Within PBEsol+U, melilite-type K2CoV2O7 is found to have a highest spin magnetic moment among all atomic sites of 2.644 Bohr magnetons. Within DFT (PBEsol), CsRb3Sc4S8 (space group R3m, No. 160) is found to have a B_0 of 51 GPa. A substitutional Mo impurity at the Si site (Mo_Si) in zinc silicate (space group I-42d, No. 122) (1/6 substitution) was studied in DD-r2SCANH (remark: doubtful), where its calculated largest E_g near the Fermi energy equals 3.195 eV. Experimentally, undoped Zn2SiO4 (willemite, R-3) has a band gap of 5.4 eV. Zr4AlC2Sb (space group P-6m2) was studied in r2SCAN+SOC, where its DOS within ~0.2 eV of E_F equals 0.360 states/eV per atom. the (100) TaWO4 surface (space group Pmn21, No. 31) (8.3 Å thin film) was studied in HSE12s+SOC, where its DOS within ~0.2 eV of E_F equals 0.197 states/eV per atom. Within DFT (r2SCAN), a neutral W-on-Ti antisite defect (W_Ti) in TiNbWN3 (space group P-6, No. 174) (cell size N_atoms = 36) is found to have a DOS within ~0.4 eV of E_F of 0.138 states/eV per atom. the (001) PtGeSb surface (space group P21/c, No. 14) (11.7 Å thin film) was studied in HSEsol, where its work function Φ equals 4.72 eV. Within optB88-vdW, a neutral Au interstitial in Sc5Rh2Au (space group Fmmm) (32-atom cell) is found to have a DOS within ~0.4 eV of E_F of 0.929 states/eV per atom. Within DFT (PBEsol), a neutral Ni-site vacancy (V_Ni) (site 4 of 4) in MnFePt2Ni4 (space group Pmm2, No. 25) (cell size N_atoms = 32) is found to have a DOS within ~0.4 eV of E_F of 0.828 states/eV per atom, a spin polarization near the Fermi level of -12.60 %, a net spin magnetisation per cell of 37.8 Bohr magnetons and a highest spin magnetic moment among all atomic sites of 3.464 Bohr magnetons. Within hybrid DFT (HSE06), a (110) film of Ni3InAl2 (about 8 Å thick (on the ordered crystal's own axes)) is found to have a DOS within ~0.2 eV of E_F of 0.325 states/eV per atom. Fe2Co2Al7 (space group C2/m, No. 12) was studied in PET-OMat-S (machine-learned potential), where its G_H equals 69.43 GPa, its polycrystalline Young's modulus (Hill) equals 176.8 GPa, its Voigt-Reuss-Hill Poisson ratio ν_VRH equals 0.273, its polycrystalline longitudinal sound velocity equals 6.846 km s⁻¹, its aggregate shear-wave velocity V_S equals 3.826 km s⁻¹ and its Debye temperature from elastic constants equals 535.0 K. Within hybrid DFT (HSE06), a (001) thin film of Ti3SiC (around 12 Å in thickness, indices relative to the ordered structure's axes, outermost Ti exchanged for Ta) is found to have a calculated band gap E_g of 0.00 eV. NaAgF2 (space group R-3m) was studied in DFT (PBEsol), where its lattice parameter a equals 3.259 Å, its length of lattice vector c equals 19.64 Å, its volumetric mass density equals 4.656 g cm⁻³, its average nearest-neighbor distance equals 2.088 Å and its minimum atomic pair distance r_min equals 2.033 Å. the (110) ordered Sr0.75Ca0.25S surface (space group P4/mmm, No. 123) (14.7 Å thin film) was studied in HISS (remark: doubtful: it includes the strain energy of another functional's geometry), where its surface formation energy equals 0.42 J m-2. Within DFT (r2SCAN), a substitutional Sb impurity at the S site (Sb_S) (site 2 of 10) in AgZn3InS5 (space group P1, No. 1) (1/20 substitution) is found to have a net spin magnetisation per cell of 1 Bohr magnetons and a highest spin magnetic moment among all atomic sites of 0.262 Bohr magnetons. the (110) Fe2Ni3Cu surface (space group P4/mmm, No. 123) (7.0 Å thin film) was studied in hybrid DFT (HSE06) (remark: doubtful: the run may have ended in a false, metastable or unconverged electronic or spin state), where its total magnetic moment per atom equals 1.47 Bohr magnetons per atom. Within rVV10+SOC, MnTe2 (space group P-3m1) is found to have a DOS within ~0.2 eV of E_F of 0.571 states/eV per atom, a highest spin magnetic moment among all atomic sites of 3.247 Bohr magnetons and a magnitude of the largest atomic orbital magnetic moment of 0.076 Bohr magnetons. As measured, MnTe2 (cubic, Pa-3) has an ordered moment of 5 μB (for Mn, 4.2 K). A substitutional Sn impurity at the As site (Sn_As) (site 4 of 4) in InGa6As7 (space group Imm2, No. 44) (1/14 substitution) was studied in DFT (r2SCAN), where its substitutional energy equals 1.75 eV. A substitutional P impurity at the N site (P_N) (site 2 of 2) in magnesium cyanamide (space group Pnma, No. 62) (1/16 substitution) was studied in hybrid DFT (HSE06), where its calculated largest E_g near the Fermi energy equals 3.952 eV and its calculated energy separation between the highest filled and lowest empty states equals 3.952 eV. In4AlP2As3 (space group Cm, No. 8) was studied in DFT (r2SCAN), where its conduction-band effective mass equals 0.06 m0. Within DFT (PBEsol), a neutral Au vacancy (site 1 of 3) in CaAu6Zn6 (space group C2/m) (26-atom cell) is found to have a DOS within ~0.4 eV of E_F of 0.308 states/eV per atom. the (100) SrPt2GaAl surface (space group I-4m2, No. 119) (10.5 Å thin film) was studied in DFT (PBEsol), where its work function Φ equals 3.75 eV. A (11-20) thin film of RbCrVCl6 (~9 Å thick, outermost Cl replaced by F) was studied in hybrid DFT (HSE06), where its highest spin magnetic moment among all atomic sites equals 3.091 Bohr magnetons. CaScTiPt2 (space group I-4m2) was studied in DFT (PBEsol), where its DOS within ~0.4 eV of E_F equals 0.769 states/eV per atom. A neutral Hf-site vacancy (V_Hf) (3-fold site) in Hf4C3Ge (space group P63/mmc, No. 194) (cell size N_atoms = 48) was studied in r2SCAN-L, where its DOS within ~0.4 eV of E_F equals 0.202 states/eV per atom. BeHgZnS3 (space group Imm2, No. 44) was studied in hybrid DFT (HSE06), where its calculated largest E_g near the Fermi energy equals 2.340 eV and its calculated energy separation between the highest filled and lowest empty states equals 2.340 eV. the (010) ordered Cd0.5Zn0.5Te surface (space group Pmc21, No. 26) (7.7 Å thin film) was studied in DFT (PBEsol), where its surface formation energy equals 0.26 J m-2. Within hybrid DFT (HSE06), a substitutional Cl impurity at the S site (Cl_S) (5-fold site) in Ba2SiO2S2 (space group P21/m, No. 11) (1/8 substitution) is found to have a lattice parameter a of 6.622 Å, a lattice parameter b of 6.124 Å, a length of lattice vector c of 8.284 Å, a ⟨d_NN⟩ at the dopant site of 2.881 Å and an atomic volume change ΔΩ/Ω_0 of 1.254 %. Within hybrid DFT (HSE06), a neutral Si-on-Cu antisite defect (Si_Cu) (12-fold site) in ScCu6Si2 (space group P4/mmm, No. 123) (cell size N_atoms = 36) is found to have a DOS within ~0.4 eV of E_F of 0.250 states/eV per atom. the (110) Ti3Cu2Ga surface (space group P4/mmm, No. 123) (3.9 Å thin film) was studied in DFT (LDA) (remark: doubtful: it includes the strain energy of another functional's geometry), where its surface formation energy equals 1.97 J m-2. Within hybrid DFT (HSE06), a substitutional Au impurity at the Pt site (Au_Pt) in L11 PtCu (1/16 substitution) is found to have a DOS within ~0.4 eV of E_F of 0.339 states/eV per atom. A neutral Li-on-Nb antisite defect (Li_Nb) (site 3 of 3) in LiNb4O6 (space group Pmmm, No. 47) (cell size N_atoms = 33) was studied in DFT (PBEsol) (remark: doubtful: the average over energy may be far from the value at the Fermi level itself, and can even change the other way), where its DOS within ~0.4 eV of E_F equals 0.213 states/eV per atom.